Computed values

- GaTi3 (Pm-3m), (111) surface, 11.5 Å thick: DFT (LDA) density of states N(E) averaged over approximately EF ± 0.2 eV 1.519 states/eV per atom
- CuIrHfSc (F-43m), (110) surface, 6.8 Å thick: vdW-DF3-opt2 density of states N(E) averaged over approximately EF ± 0.2 eV 0.660 states/eV per atom
- WPd4 (I4/m), (001) surface, 9.6 Å film: r2SCAN+SOC density of states N(E) averaged over approximately EF ± 0.2 eV 0.823 states/eV per atom
- Sr3Ga4 (Immm), (010) surface, 7.1 Å film: hybrid DFT (HSE06) density of states N(E) averaged over approximately EF ± 0.2 eV 0.574 states/eV per atom
- GaPtMg2Sr, (100) slab, ~9 Å thick: AM05 density of states N(E) averaged over approximately EF ± 0.2 eV 0.523 states/eV per atom
- AgMoZr6 (C2/m): DFT-PBEsol (remark: doubtful: it relaxed to a cell whose proportions differ from the given one's by over 8%) density of states N(E) averaged over approximately EF ± 0.2 eV 1.017 states/eV per atom, Voigt–Reuss–Hill shear modulus 42.18 GPa, VRH-averaged elastic modulus E 112.7 GPa, elastic constant C11 168.4 GPa, elastic constant C12 85.09 GPa, elastic constant C13 95.18 GPa
- TiScGe4, (010) slab, ~9 Å thick, indexed on the ordered crystal's axes: DFT-PBEsol density of states N(E) averaged over approximately EF ± 0.2 eV 0.662 states/eV per atom
- WTa6C7 (C2/m), (001) surface, 13.9 Å thick: hybrid DFT (HSE06) density of states N(E) averaged over approximately EF ± 0.2 eV 0.241 states/eV per atom
- Cu3Ca (R-3m): DFT-PBEsol density of states N(E) averaged over approximately EF ± 0.2 eV 0.405 states/eV per atom, mean magnitude of the group velocity on the Fermi surface 7.241 10⁵ m/s
- Cu9Ag (Cmmm), (100) surface, 7.3 Å thick: DFT (r2SCAN) (remark: doubtful: the k-mesh, or the interpolation on it, may be too coarse) density of states N(E) averaged over approximately EF ± 0.2 eV 0.292 states/eV per atom
- Ga3ZnCa (I-4m2), (100) surface, 4.2 Å thick: DFT (LDA) (remark: doubtful) density of states N(E) averaged over approximately EF ± 0.2 eV 0.449 states/eV per atom
- MoTaS3Te (P2/m), two-dimensional (2D) nanosheet, 1-layer: rVV10 density of states N(E) averaged over approximately EF ± 0.2 eV 0.592 states/eV per atom
- Al8Cr (I4/mmm), (001) surface, 7.8 Å thick: r2SCAN+rVV10 density of states N(E) averaged over approximately EF ± 0.2 eV 0.439 states/eV per atom, largest on-site spin moment 3.768 Bohr magnetons
- AgW5 (Cmmm), (010) surface, 13.9 Å thick: hybrid DFT (HSE06) density of states N(E) averaged over approximately EF ± 0.2 eV 0.679 states/eV per atom
- Al2Au2Zr (P4/nmm), (100) surface, 4.1 Å thick: hybrid DFT (HSE06) density of states N(E) averaged over approximately EF ± 0.2 eV 0.574 states/eV per atom
- Au7Pd2Ca3 (C2/m), (100) surface, 13.5 Å thick: DFT (r2SCAN) density of states N(E) averaged over approximately EF ± 0.2 eV 0.365 states/eV per atom
- AlCu2Hf (P63/mmc), (10-10) surface, 3.6 Å thick: DFT-PBEsol density of states N(E) averaged over approximately EF ± 0.2 eV 0.870 states/eV per atom
- CoTa8 (I4/mmm), (110) surface, 13.5 Å thick: N12 density of states N(E) averaged over approximately EF ± 0.2 eV 1.013 states/eV per atom
- Ga2HfY2, (100) slab, ~14 Å thick, indexed on the ordered crystal's axes: hybrid DFT (HSE06) density of states N(E) averaged over approximately EF ± 0.2 eV 0.760 states/eV per atom
- TiW8 (I4/mmm), (110) surface, 6.7 Å film: DFT (r2SCAN) density of states N(E) averaged over approximately EF ± 0.2 eV 0.851 states/eV per atom
- Ti5Co6Cu (Immm), (001) surface, 18.1 Å film: vdW-DF-cx density of states N(E) averaged over approximately EF ± 0.2 eV 0.798 states/eV per atom
- Co2Mo (Cmcm): DFT (r2SCAN) density of states N(E) averaged over approximately EF ± 0.2 eV 1.021 states/eV per atom
- PrCo2B2 (I4/mmm): MGGAC density of states N(E) averaged over approximately EF ± 0.2 eV 0.909 states/eV per atom, spin polarization around the Fermi energy 62.00 %, largest on-site spin moment 2.030 Bohr magnetons
- Sc3Hf2N4 (C2/m), (001) surface, 20.2 Å film: DFT (r2SCAN) density of states N(E) averaged over approximately EF ± 0.2 eV 0.399 states/eV per atom